At the r²SCAN level, BaCa3Si10O6N12 (P1) (remark: signs depend on the cell's orientation) shows a Pockels coefficient (r62) of -0.15 pm/V and a Pockels coefficient (r21) of 0.14 pm/V. According to r²SCAN, Mg$_{3}$SeS$_{2}$ (Cc, #9) (remark: signs depend on the cell's orientation) has a Pockels coefficient (r33) of -0.16 pm/V, a Pockels coefficient (r21) of -0.14 pm/V, a Pockels coefficient (r62) of -0.14 pm/V, a Pockels coefficient (r11) of 0.12 pm/V, a Pockels coefficient (r13) of 0.10 pm/V and a Pockels coefficient (r23) of 0.09 pm/V. At the r²SCAN level, LiAlSe2 (Pna21) (remark: signs depend on the cell's orientation) shows a Pockels coefficient (r42) of 0.42 pm/V, a Pockels coefficient (r23) of 0.41 pm/V, a Pockels coefficient (r51) of 0.40 pm/V, a Pockels coefficient (r13) of 0.36 pm/V and a Pockels coefficient (r33) of -0.23 pm/V. At the r²SCAN level, SnZn$_{2}$SiN$_{4}$ (I$\bar{4}$, #82) (remark: signs depend on the cell's orientation) shows a Pockels coefficient (r63) of 0.07 pm/V. At the r²SCAN level, Al$_{3}$CuP$_{2}$Se$_{2}$ (P$\bar{4}$m2, #115) (remark: signs depend on the cell's orientation) shows a Pockels coefficient (r51) of -0.39 pm/V and a Pockels coefficient (r13) of -0.07 pm/V. At the r²SCAN level, wurtzite-derived Zn$_{2}$PN$_{3}$ (remark: signs depend on the cell's orientation) shows a Pockels coefficient (r33) of 0.10 pm/V. At the r²SCAN level, Al$_{5}$O$_{3}$N$_{3}$ (Pmm2, #25) (remark: signs depend on the cell's orientation) shows a Pockels coefficient (r13) of 0.81 pm/V, a Pockels coefficient (r23) of -0.66 pm/V, a Pockels coefficient (r51) of 0.59 pm/V, a Pockels coefficient (r42) of -0.58 pm/V and a Pockels coefficient (r33) of -0.39 pm/V. At the r²SCAN level, Al$_{3}$GaN$_{4}$ (P$\bar{4}$3m, #215) (remark: signs depend on the cell's orientation) shows a Pockels coefficient (r41) of 0.48 pm/V. At the r²SCAN level, B3 MgS (remark: signs depend on the cell's orientation) shows a Pockels coefficient (r41) of 0.26 pm/V. According to r²SCAN, Al$_{10}$MgO$_{16}$ (R3m, #160) (remark: signs depend on the cell's orientation) has a Pockels coefficient (r51) of 0.09 pm/V, a Pockels coefficient (r33) of 0.08 pm/V, a Pockels coefficient (r22) of 0.08 pm/V and a Pockels coefficient (r13) of 0.06 pm/V. At the r²SCAN level, Be$_{2}$MgSe$_{3}$ (Cc, #9) (remark: signs depend on the cell's orientation) shows a Pockels coefficient (r11) of 0.25 pm/V, a Pockels coefficient (r62) of -0.16 pm/V, a Pockels coefficient (r42) of 0.09 pm/V and a Pockels coefficient (r51) of 0.08 pm/V. According to r²SCAN, LiPN2 (I-42d) (remark: signs depend on the cell's orientation) has a Pockels coefficient (r63) of -0.20 pm/V. According to r2SCAN and r2SCAN+rVV10, Al$_{2}$TeSe$_{2}$ (I4$_{1}$md, #109) (remark: signs depend on the cell's orientation) has a Pockels coefficient (r13) of -0.16 pm/V. At the r²SCAN level, Zn$_{2}$GeSiN$_{4}$ (P2$_{1}$, #4) (remark: signs depend on the cell's orientation) shows a Pockels coefficient (r43) of 0.19 pm/V, a Pockels coefficient (r22) of -0.16 pm/V, a Pockels coefficient (r61) of 0.14 pm/V, a Pockels coefficient (r12) of -0.13 pm/V, a Pockels coefficient (r41) of -0.10 pm/V and a Pockels coefficient (r63) of -0.07 pm/V. At the r²SCAN level, AlGaZnF$_{6}$ (P312, #149) (remark: signs depend on the cell's orientation) shows a Pockels coefficient (r41) of -0.89 pm/V and a Pockels coefficient (r22) of -0.55 pm/V.